We ran r2SCAN meta-GGA on copper manganite (#141) and found that its E_form is -1.71 eV/atom. When BiS3Sb (#62) is calculated with r2SCAN+rVV10, the E_form is -0.38 eV/atom. We ran r2SCAN meta-GGA on a disordered solid solution of Cu2Cd0.25Co0.75SnS4 (#121) and found that its E_form is -0.48 eV/atom. When a disordered solid solution of PdTe1−xSbx (x = 0.5) (#194) is calculated with r2SCAN meta-GGA, the E_form is -0.39 eV/atom. When Se6Sn5 (#12) is calculated with r2SCAN+rVV10, the E_form is -0.42 eV/atom. When I6PaRb (#12) is calculated with r2SCAN+rVV10, the E_form is -1.22 eV/atom. We ran r2SCAN meta-GGA on FeB-type CuYb and found that its E_form is -0.23 eV/atom. When a disordered solid solution of VxRh1−xO2 (x = 0.25) (#51) is calculated with r2SCAN+U, the E_form is -1.40 eV/atom. When a disordered solid solution of BaxSr1−xMoO4 (x = 0.75) (#88) is calculated with r2SCAN meta-GGA, the E_form is -2.76 eV/atom. When Fe5O8 (#12) is calculated with r2SCAN+U, the E_form is -1.55 eV/atom. When Hg2MgS3 (#36) is calculated with r2SCAN+rVV10, the E_form is -0.67 eV/atom. Experimentally, NiS2 (Pa-3) has a formation enthalpy of -131.4 kJ/mol, or -0.454 eV/atom (298 K). We ran r2SCAN+rVV10 on NiS2 (R-3m) and found that its E_form is -0.34 eV/atom. We ran r2SCAN meta-GGA on a disordered solid solution of (NbxBi1−x)2O5 (x = 0.75) (#15) and found that its E_form is -2.35 eV/atom. When AtGdO (#129) is calculated with r2SCAN+rVV10, the E_form is -2.86 eV/atom. When a random alloy of Sb1.25Rh0.75Se3 (P1) is calculated with r2SCAN+rVV10 (remark: The cell didn't keep the structure that is given, since its atoms moved up to 1.3 Å from their sites, so its values are those of a distorted form), the E_form is -0.30 eV/atom. When MnO16P4V3 (#6) is calculated with r2SCAN meta-GGA, the E_form is -2.45 eV/atom. We ran r2SCAN+rVV10 on AuBr5Rb (#15) and found that its E_form is -0.65 eV/atom. When UAsP (P4/nmm) is calculated with r2SCAN meta-GGA, the E_form is -0.96 eV/atom. When a disordered solid solution of CuxAg1−xInTe2 (x = 0.35) (#122) is calculated with r2SCAN+rVV10, the E_form is -0.32 eV/atom. When cubic double perovskite barium magnesium rhenium oxide is calculated with r2SCAN meta-GGA, the E_form is -2.71 eV/atom. We ran r2SCAN+rVV10 on a random alloy of NbS2.25Se0.75 (P21/m) and found that its E_form is -0.92 eV/atom. We ran r2SCAN meta-GGA on barium cyanate (#167) and found that its E_form is -1.37 eV/atom. When Mn3P (I-4) is calculated with r2SCAN meta-GGA, the E_form is -0.39 eV/atom. We ran r2SCAN meta-GGA on a disordered solid solution of BexZn1−xSiN2 (x = 0.625) (#33) and found that its E_form is -1.19 eV/atom. When hexagonal silver nickelate (#194) is calculated with r2SCAN+U, the E_form is -0.76 eV/atom. We ran r2SCAN+rVV10 on a disordered solid solution of PtxTi1−xSe2 (x = 0.952) (#164) and found that its E_form is -0.47 eV/atom. We ran r2SCAN meta-GGA on a disordered solid solution of Cu2CdSnSe0.417S3.583 (#121) and found that its E_form is -0.52 eV/atom. When a disordered solid solution of BaNbxTi1−xO3 (x = 0.25) (#221) is calculated with r2SCAN meta-GGA, the E_form is -3.35 eV/atom. When a disordered solid solution of HfSe1.875S1.125 (#11) is calculated with r2SCAN+rVV10, the E_form is -1.25 eV/atom. We ran r2SCAN meta-GGA on O8Ru3Sr2 (#12) and found that its E_form is -1.81 eV/atom. We ran r2SCAN meta-GGA on barium hexafluororhodate(IV) (#166) and found that its E_form is -2.76 eV/atom. When BiPtTe (#156) is calculated with r2SCAN+rVV10, the E_form is -0.36 eV/atom.